{"formula": "diamond cubic Si", "sg": "Fd-3m, No. 227", "case": "point defect Cl_{Si}, charge 0, spin 1/2, about C1 symmetry, nucleus: Si with 4 Si at 2.35 to 2.36 Å, 3.65 Å from the atom with the most spin", "xc": "DD-PBE0 on HSE06 geometries", "remark": "may be spin-contaminated; the isotropic part lacks core polarization", "Si-29 contact hyperfine constant [MHz]": -28.3, "anisotropic ²⁹Si hyperfine constant b (A∥ = a + 2b) [MHz]": -2.31}
{"formula": "β-Si3N4", "case": "P_{Si}-Hf_{Si} associate, charge 0, spin 1/2, about C1 symmetry, nucleus: Si with 4 N at 1.73 to 1.74 Å, 4.61 Å from the atom with the most spin", "xc": "PBEsol on HSE06 geometries", "remark": "this charge is never the stable one; the isotropic part lacks core polarization", "Si-29 contact hyperfine constant [MHz]": -68.5, "anisotropic ²⁹Si hyperfine constant b (A∥ = a + 2b) [MHz]": -3.87}
{"formula": "3C-SiC", "sg": "F-43m, No. 216", "case": "point defect Fe_{Si}, 3C polytype, charge +1, spin 1/2, about D2d symmetry, nucleus: Si with 4 C at 1.88 to 1.89 Å, 4.36 Å from the atom with the most spin, mean of 2 alike", "xc": "r2SCAN on HSE06 geometries", "remark": "the ground state is unsure; may be spin-contaminated; the isotropic part lacks core polarization", "Si-29 contact hyperfine constant [MHz]": -0.91, "anisotropic ²⁹Si hyperfine constant b (A∥ = a + 2b) [MHz]": -0.24}
{"formula": "alpha-quartz SiO2", "case": "V_{O}-S_{O} associate, charge -1, spin 1/2, about C1 symmetry, nucleus: Si with 2 O at 1.66 to 1.69 Å, 1 S at 2.15 Å and 1 Si at 2.37 Å, with the most spin", "xc": "HSE", "remark": "a lower, rearranged state exists; the isotropic part lacks core polarization", "Si-29 contact hyperfine constant [MHz]": -593, "anisotropic ²⁹Si hyperfine constant b (A∥ = a + 2b) [MHz]": -25.9}